r2SCAN run on zinc-blende aluminum arsenide (No. 216), vacant As site, charge +1 (remark: the vacancy's electrons may be shared out unevenly) finished: mean Bader charge per atom for 4 Al atoms lying 2.4 Å from the defect center = 1.56 e, mean Bader charge per atom for 12 As atoms lying 4.0 Å from the defect center = -1.97 e
r2SCAN on r2SCAN+rVV10 geometries run on amorphous InGaZnO4 with 6.9 OH per nm², Al atom (in CH4AlO; bonded to O and C, and to 2 O of the surface) of the adsorbed product of the step O-AlMe2* + H2O → O-AlMe(OH)* + CH4 (earlier: AlMe3 monomer binds at O-H and loses Me as CH4), coverage 0.86 per nm² (remark: one small patch, and a learned potential made the glass; the surface is metastable, as it has a lower form; the product may have lower forms) finished: Al Bader charge (ground state) = 2.42 e, Q_Bader of Al (final state, incl. core-hole charge) = 2.75 e, Bader electrons gained by the adsorbate upon core-hole creation (overestimates the charge transfer) = 0.27
r2SCAN on r2SCAN+rVV10 geometries run on RuAl(110) (clean surface), surface Al atom (bonded to 6 Ru and 3 Al, and to Mo of the adsorbate; 0.2 Å below the adsorbate-free surface's top heavy atom) beside intact adsorbed MoOCl4, coverage 1.00 per nm² (remark: at best metastable, as a reacted form is lower) finished: Al Bader charge (ground state) = 1.92 e, Q_Bader of Al (final state, incl. core-hole charge) = 0.46 e
r2SCAN on r2SCAN+rVV10 geometries run on F/a-Al₂O₃ at 7.2 F atoms nm⁻², surface Al atom (bonded to 4 O and F, and to Cl of the adsorbate; 1.7 Å below the adsorbate-free surface's top heavy atom) beside intact adsorbed ZrCl4, coverage 0.90 per nm² (remark: one small patch, and a learned potential made the glass; the surface is metastable, as it has a lower form; a bond of the surface opens) finished: Al Bader charge (ground state) = 2.51 e, Q_Bader of Al (final state, incl. core-hole charge) = 2.89 e
r2SCAN run on niobium (No. 229), vacancy-mediated Al diffusion, on Nb's site, paired with a vacancy of Nb finished: Bader charge on Al in the most stable configuration = -0.36 e, magnetic moment of Al in the lowest-energy state = 0.0 μB, defect relaxation volume in the ground state = -11.1 Å³, shortest Al-Nb distance in the lowest-energy state = 2.83 Å
r2SCAN+rVV10 run on one Al atom on free-standing monolayer 1T-HfS2 with one S vacancy in the upper face, where it lands from above finished: Al Bader charge = 0.71 e, m_Hirshfeld(Al) = 0.47 μB, M_tot = 1 μB, shortest Al–S interatomic distance = 2.41 Å, shortest Al–Hf interatomic distance = 3.03 Å
r2SCAN run on w-aluminum nitride, N self-interstitial, charge +3 finished: mean Bader charge per atom for 2 Al atoms lying 3.0 Å from the defect center = 2.41 e, Bader charge on a single Al atom at 3.1 Å from the defect centre = 2.39 e, mean Bader charge per atom for 3 N atoms lying 3.2 Å from the defect center = -2.39 e, Bader charge on a single Al atom at 3.2 Å from the defect centre = 2.40 e, Bader charge on a single N atom at 4.4 Å from the defect centre = -2.44 e
r2SCAN on r2SCAN+rVV10 geometries run on pristine aluminum (111) substrate, surface Al atom (bonded to 7 Al, and to Cl and Hf of the adsorbate; 0.3 Å above the adsorbate-free surface's top heavy atom) beside intact adsorbed HfCl4, coverage 0.91 per nm² finished: Al Bader charge (ground state) = 0.56 e, Q_Bader of Al (final state, incl. core-hole charge) = -0.66 e
r2SCAN run on dimolybdenum nitride (No. 141), vacancy-mediated Al diffusion, on Mo's site, paired with a vacancy of Mo finished: Bader charge on Al in the most stable configuration = 1.94 e, magnetic moment of Al in the lowest-energy state = 0.0 μB, defect relaxation volume in the ground state = -2.6 Å³, shortest Al-N distance in the lowest-energy state = 1.90 Å
r2SCAN run on Rh (Fm-3m), Al on Rh's site at the top of the slip by 1/6[11-2] on (111) finished: Q_Bader(Al), site nearest the fault plane = 2.08 e, d_NN(Al), site closest to fault plane = 2.617 Å, net atomic charge of Al from Bader analysis, far from the fault = 2.12 e, shortest bond length of Al in the bulk-like region away from the fault = 2.673 Å, relaxation volume Ω_rel in the bulk-like region distant from the fault = -0.2 Å³
r2SCAN run on normal-density amorphous SiO₂ prepared by bond switching with a single Al interstitial, charge +1, mean over cells (remark: the glass is a bond-switching model) finished: q_Bader(Al) at the starting point of migration = 2.59 e, net magnetic moment (spin) before the hop = 0 μB, minimum Al–neighbour separation at the beginning of the migration path = 1.67 Å, lattice strain energy of the amorphous network before the migration jump = 10.27 eV
r2SCAN run on Al atom dissolved interstitially in amorphous Ir₄₅Ta₅₅, relaxed from the largest voids, mean over sites (remark: a learned potential made the glass) finished: electrons lost by Al at its resting site (Bader analysis) = 1.64 e, volume of the Bader basin of Al at its resting site = 7.0 Å³, Al magnetic moment at the energy minimum = 0.0 μB, d_NN of Al at its relaxed site = 2.46 Å